Computed values

According to PBE0-D3(BJ)//ωB97X-D3(BJ), the EI fragmentation YCl₃(NH₃) + e⁻ → [NH₃]⁺ + YCl₃ + 2e⁻ (gas phase) (remark: not checked against measurements) has a minimum energy thermochemically required for the reaction at 0 K of 11.48 eV. At the r2SCAN level, the C interstitial at the (2 3̄ 5)/(1̄ 0 1̄) asymmetric GB (104°) of NiSi (MnP structure) (position 76 in the MLIP stability order of 147 sites (most stable = 1), coverage of 0.79 solute atoms per nm²) (remark: not checked against measurements; may depend on the cell's size) shows an energy of segregation from the most favourable site in bulk NiSi (negative if exothermic) of -0.17 eV. At the HISS level, W on Ga's site with added H near the interface of amorphous SiO2 on amorphous InGaZnO4 (model 2) (2.5 Å into the amorphous InGaZnO4 from interface 1) (remark: one site in one model; includes a wider rearrangement of the stack; the passivant doesn't stay bonded at the defect; its depth differs with its charge; not checked against measurements) shows an energy released on binding a free H atom, with the Fermi level at the conduction-band minimum of amorphous InGaZnO₄ of 3.16 eV. According to RPBE on r2SCAN+rVV10 geometries, one Zn atom on a free-standing octahedral (1T) PtSe₂ monolayer missing one Se atom from the upper face and a nearest Se atom from the lower face (remark: the same calculation in r2SCAN+rVV10 missed its lab check) has an E_b at the lowest-energy site, relative to the free atom (positive = bound) of 0.96 eV, a transition-state energy for penetration relative to the free atom of -0.29 eV, a most favorable site energy, adatom on the perfect sheet as reference of -1.43 eV and a transition-state energy for passing through the sheet, relative to an adatom on the pristine sheet of -0.77 eV. At the DD-r2SCAN level, Si-site vanadium in β-trisilicon tetranitride (No. 176) (total magnetization (μB): 1 for q = 0, 2 for q = -1) (remark: such values missed their lab check) shows a vertical luminescence energy for conduction-band electron capture, initial defect charge 0 of 3.14 eV, a vertical photoionisation energy for electron release from charge state -1 of 4.82 eV, a vertical emission energy for radiative hole capture at charge state -1 of 2.13 eV and an optical ionization energy (vertical) for hole detrapping from charge 0 of 3.81 eV. At the r2SCAN level, an O atom (bonded to 4 In; 3.09 Å from the defect) at an O vacancy (charge +2; the missing O was bonded to 3 In; nearest metals In at 2.5 Å, In at 2.9 Å, In at 3.2 Å, In at 3.6 Å and In at 3.8 Å) in non-crystalline In₂O₃ (remark: not checked against measurements; a learned potential made the glass; includes a lasting rearrangement of the glass; without the cell's charged background, about 0.2 eV higher per unit of positive charge; with the core hole its sign may differ) shows an O 1s XPS binding energy shift (initial-state approximation) referenced to the mean of all O sites in the defect-free film of 0.19 eV and an initial-state O 1s core-level binding energy shift relative to the same atom in the defect-free structure of 0.14 eV. At the HSE06-D3(BJ)//r2SCAN+rVV10 level, the reaction P2(g) → P2* (adsorption of a growth species) on clean Si(001)-(2×1) with its surface layer replaced by As (2.36 nm² surface cell) (remark: not checked against measurements) shows a ΔE_ads (negative when energetically favorable) of -0.66 eV. According to RPBE//rev-vdW-DF2, Ru(CH₂C(CH)CH₂)(CO)₃* dissociation to Ru(CO)₃* and CH₂C(CH)CH₂* on Al-terminated RuAl(100) has an activation energy from the adsorbed reactant of 0.35 eV. According to TASK on r2SCAN+rVV10 geometries, MoS₂ (2H polytype, P63/mmc) containing 3.7×10²⁰ Ta atoms per cm³ on 2% of its Mo lattice sites (neutral dopants periodically arranged in the layered bulk, cell fixed to the undoped r2SCAN+rVV10 one, spin-orbit interaction omitted) (remark: not checked against measurements) has a hole–dopant scattering potential (rms matrix element × cell volume) for states 0.46 Å⁻¹ apart and 0.31 eV from the band edge of 120 eV Å³. At the RPBE//r2SCAN+rVV10 level, the removal of one surface atom as TiH(g) on H-covered TiN(100) at a coverage of 1.4 H atoms/nm², starting from the clean surface (0.71 nm² surface cell) (remark: not checked against measurements; an upper bound) shows an E_rem, lowest value among the sites found, any ligands sourced from the surface of 7.24 eV. According to RPBE on rescaled r2SCAN geometries, a free-standing 0.48 nm diameter [110] nanowire of Ag (Fm-3m) (3 atoms per repeat, 300 K, current along the wire) (remark: not checked against measurements) has a ballistic Landauer conductance of 3.00 G₀, a Sharvin conductance per unit area of 1.24 ×10¹⁵ S/m², a bulk-normalized ballistic conductance per area of 1.43 and a CRTA conductivity divided by the bulk value at identical τ of 1.08. At the r2SCAN level, an O atom (bonded to 1 In and 2 Ga; 2.70 Å from the defect) at an O vacancy (charge 0; the missing O was bonded to 2 Ga and 1 Zn; nearest metals Zn at 1.3 Å, Ga at 1.6 Å, Ga at 1.7 Å, Ga at 3.5 Å and In at 3.8 Å) in reduced-density amorphous InGaZnO₄ (ρ = 4.75 g cm⁻³) (remark: such values missed their lab check; a learned potential made the glass) shows an oxygen-17 quadrupolar coupling C_Q of 5.04 MHz and an asymmetry parameter of the nuclear quadrupole interaction of 0.76. At the LAK ΔSCF on r2SCAN geometries level, a Zn atom (neighbours O at 1.94, 1.95, 2.26 and 2.36 Å; H at 1.58 Å; nearest metal Ga at 2.92 Å; 1.58 Å from the defect) at interstitial H (charge -1; as H on metal; nearest metals Zn at 1.6 Å, Ga at 1.8 Å, Ga at 2.7 Å, Ga at 3.4 Å and Ga at 3.4 Å) in amorphous InGaZnO_x (In/Ga/Zn molar ratio 1/4/1) (remark: not checked against measurements; a learned potential made the glass; usually not the lowest form at this charge; without the cell's charged background, about 0.2 eV higher per unit of positive charge) shows a Zn 2p core-level shift (CLS) from the mean Zn binding energy in the pristine film of -0.12 eV. At the LDA on r2SCAN+rVV10 geometries level, a freestanding (001)-oriented tetragonal Hf₀.₅Zr₀.₅O₂ (P42/nmc) thin film with a thickness of 6 cation layers (indexed using lattice parameters 3.6, 3.6 and 5.2 Å, alternating planes of hafnium and zirconium, uptake of 2 NH₃ per 26 Å² cell on each face) (remark: not checked against measurements; it may have no barrier to the lower form; sensitive to the arrangement of H; only metastable) shows an abs. face-to-face vacuum-level offset of 0.00 eV. At the PBEsol level, the Σ85 (920)[001] symmetric tilt grain boundary in fcc Cu (remark: the same calculation in r2SCAN missed its lab check) shows a grain-boundary energy, γ_GB of 1.026 J m⁻². At the ωB97M-V//ωB97X-D3(BJ) level, gaseous Fe(CO)4(CNMe) (name: tetracarbonyl(methyl isocyanide)iron) (remark: not checked against measurements; the double hybrid and the other functionals disagree) shows a VIE of 7.37 eV and an EA_ad (anion is a loosely bound fragment complex) of 0.77 eV. At the scalar-relativistic Hartree-Fock level, the P–Nb pair (neutral atoms, isolated) (lowest-energy state found, zero impact parameter, as a function of c.m. collision energy) (remark: not checked against measurements) shows a r_min(E = 1 eV) of 1.883 Å, a r_min(E = 3 eV) of 1.770 Å, a r_min(E = 10 eV) of 1.558 Å, a r_min(E = 30 eV) of 1.310 Å, a r_min(E = 100 eV) of 1.034 Å and a r_min(E = 300 eV) of 0.776 Å. According to a collision-limit estimate on CCSD(T)//PBE0-D3(BJ), the gas-phase reaction B(NMe2)(OH)2 → B(NMe2)(OH) + OH (remark: not checked against measurements) has a maximum possible log10 k∞ at 200 °C, k∞ in s⁻¹ of -47.2, a maximum possible log10 k∞ at 300 °C, k∞ in s⁻¹ of -35.7 and a maximum possible log10 k∞ at 400 °C, k∞ in s⁻¹ of -27.6. According to rev-vdW-DF2, the reaction Ti(CH3C(CH3)O)* → Ti* + CH3C(CH3)O* on Al-terminated Al3Ti(110) has a Ti-O bond length in the transition state (breaking bond) of 3.40 Å, a ν_imag of the transition state (magnitude, slab frozen) of 32 1/cm and a zero-point vibrational energy correction to the forward reaction barrier of -0.01 eV. According to r2SCAN, La-site Zr (ZrLa) in hexagonal lanthanum(III) oxide (No. 164) (charge state +1) has a mean Bader charge per atom for 3 O atoms lying 2.1 Å from the defect center of -1.36 e, a 2-atom average QTAIM charge for the lower-valued of 2 kinds of O site 2.2 Å from the defect centre of -1.42 e, a partial charge q from Bader analysis of one O atom 2.2 Å away from the defect center, the higher in signed value of 2 types there of -1.35 e, a net atomic charge from Bader analysis for one O atom 3.2 Å from the center of the defect of -1.42 e, a mean Bader charge per atom for 6 La atoms lying 3.7 Å from the defect center of 2.10 e and a mean Bader charge per atom for 2 La atoms lying 3.8 Å from the defect center of 2.09 e. According to r2SCAN+rVV10, La/Nb co-doped tetragonal HfO₂ (P42/nmc) with 12.5% La and 12.5% Nb on the cation sites (fully relaxed, single Hf₂₄La₄Nb₄O₆₄ SQS) (remark: this method missed its lab check; the tetragonal cell is distorted, and is tetragonal only on average) has an ε_r^S (static, mean) of 40.8, a minimum principal static dielectric constant (clamped, constant strain) of 24.7, an intermediate principal low-frequency dielectric constant at constant strain, ionic plus electronic of 44.5 and a maximum principal value of the clamped static dielectric tensor (constant strain) of 53.1. At the rev-vdW-DF2 level, Pd-substituted tetragonal MoSi₂(112) (Si-terminated, one Si → Pd, site depth 4.4 Å) (remark: this method missed its lab check on pure metals) shows a substitution energy of Pd for Si relative to bulk Pd and bulk Si of 2.17 eV. At the r2SCAN level, In₂O₃ in the Ia-3 structure with 3.12% substitution of In by Y (9.5×10²⁰ cm⁻³) (periodic array of neutral dopants, site beside 6 O, at the undoped r2SCAN lattice, a competing form, moved to the site beside 6 O, site symmetry -3) (remark: not checked against measurements) shows an energy relative to the preferred form with site symmetry 2 of 0.08 eV, an average distance from Y to its nearest neighbors of 2.255 Å and a distance of Y from the ideal lattice position of 0.00 Å. At the rev-vdW-DF2 level, MoO2(acac)2 adsorbed on Mo(110) precovered with 24.0 B per nm² (1.75 nm² cell, acac: acetylacetonate) (remark: a ligand has nearly left the adsorbed molecule; the search may have missed a lower arrangement of the layer) shows a net adsorbate charge (Bader partitioning of the electron density) of -0.65 e, an adsorption-induced work function change of -1.24 eV and a highest-frequency harmonic mode of the adsorbate of 3119 1/cm. At the RPBE//rev-vdW-DF2 level, the reaction BHOC(CH3)(CHC(CH3)(O))* → BOC(CH3)(CHC(CH3)(O))* + H* on Rh(211) (remark: a bond is so stretched that an adsorbate may be little more than its pieces) shows an activation energy from the adsorbed reactant of 0.00 eV. According to r2SCAN+rVV10, one Y atom on free-standing pristine graphene (remark: this method missed its lab check) has an E_b at the lowest-energy site, relative to the free atom (positive = bound) of 1.75 eV, a transition-state energy for penetration relative to the free atom of 7.08 eV, an energy relative to bulk Y at its deepest site of 2.59 eV and an energy change on moving one Y atom from the bulk to the transition state for crossing the sheet of 11.42 eV. At the DD-RSH-CAM level, interstitial Ru (Ruᵢ) in ordered PbZr₀.₅Ti₀.₅O₃ (No. 160) (remark: this charge state isn't settled) shows a nearest-neighbor Ru-O distance (charge state 0) of 2.10 Å. At the r2SCAN+rVV10 level, the reaction O-H* + Sn(NMe2)4 → O-Sn(NMe2)3* + HNMe2 (first ligand exchange) on monoclinic HfO₂(001) ALD starting surface with 7.6 bridging hydroxyls (OH) per nm² (1.06 nm² surface cell) (remark: crowded by its periodic images) shows a q_Bader of the reacting H atom at the TS of 0.58 e, a q_Bader of the reacting Sn atom at the TS of 2.23 e and a q_Bader of the reacting N atom at the TS of -1.19 e. According to HSE06 on r2SCAN geometries, an O atom (bonded to 2 Ga and 1 Zn; 3.30 Å from the defect) at an O vacancy holding two H (charge +2; as one H on metal and a hydroxyl; the missing O was bonded to 1 Ga and 3 Zn; nearest metals Ga at 1.7 Å, Zn at 2.1 Å, Zn at 2.2 Å, Zn at 2.7 Å and Ga at 3.0 Å) in amorphous InGaZnO_x (In/Ga/Zn molar ratio 1/3/2) (remark: such values missed their lab check; a learned potential made the glass; includes a lasting rearrangement of the glass) has an oxygen-17 quadrupolar coupling C_Q of 5.28 MHz. According to r2SCAN+rVV10, a pseudomorphic Fe overlayer on Rh(111) (overlayer coverage Θ = 1 monolayer) (remark: the slab's magnetism may be an artefact) has a surface work function of 4.70 eV, a shortest distance between the first layer and substrate Rh atoms of 2.57 Å, a q_Bader per atom (first layer) of 0.25 e, a magnitude of the Hirshfeld spin population N↑ − N↓ per atom in the top layer of 3.12 μB and an E_d − E_F of the surface layer of -1.31 eV. At the HSE06 on r2SCAN geometries level, slip by 1/2[11̄0] on the (110) plane in beryllium telluride (BeTe) (No. 216) (remark: not checked against measurements) shows a γ_usf with in-plane atomic positions held fixed and relaxation along the plane normal of 1291 mJ/m². At the rev-vdW-DF2 level, SiClN(C(CH3)(NCH3))(CH3) adsorbed on Ru/Si-terminated CsCl-type RuSi(110) shows a d(Si–Cl) in the adsorbate of 2.13 Å.